DFT results

Q: What does HSE06 on r2SCAN geometries give for a Zn atom (bonded to 3 O; 3.31 Å from the defect) at an O vacancy (charge +2; the missing O was bonded to 1 In and 1 Ga; nearest metals In at 2.4 Å, Ga at 2.5 Å, In at 3.0 Å, Ga at 3.3 Å and Zn at 3.3 Å) in low-density amorphous structure of InGaZnO4 at 4.75 grams per cubic centimetre (remark: such values missed their lab check; a learned potential made the glass; includes a lasting rearrangement of the glass)?
A: The nuclear quadrupole coupling constant C_Q of ⁶⁷Zn is 49.1 MHz.

Task: estimate the HSE06 on r2SCAN geometries result for a Zn atom (bonded to 4 O; 3.54 Å from the defect) at an O vacancy holding one H (charge +1; as H on metal; the missing O was bonded to 1 In, 1 Ga and 2 Zn; nearest metals Zn at 2.0 Å, Zn at 2.0 Å, Ga at 2.2 Å, In at 2.9 Å and Zn at 3.1 Å) in amorphous In-Ga-Zn oxide (In:Ga:Zn = 2:1:2) (remark: such values missed their lab check; a learned potential made the glass; includes a lasting rearrangement of the glass).
Answer: nuclear quadrupole coupling constant C_Q of ⁶⁷Zn -30.9 MHz

Q: What does HSE06 on r2SCAN geometries give for a Zn atom (bonded to 5 O at 1.95 to 2.22 Å) in amorphous mixed oxide of indium, gallium and zinc in the atomic proportions 3:1:2 (no defects, quench #6) (remark: such values missed their lab check; a learned potential made the glass)?
A: The nuclear quadrupole coupling constant C_Q of ⁶⁷Zn is -16.8 MHz.

Task: estimate the LAK on r2SCAN geometries result for a Zn atom (bonded to 5 O at 1.92 to 2.49 Å) in amorphous mixed oxide of indium, gallium and zinc in the atomic proportions 1:3:6 (no defects, quench #2) (remark: such values missed their lab check; a learned potential made the glass).
Answer: nuclear quadrupole coupling constant C_Q of ⁶⁷Zn 20.5 MHz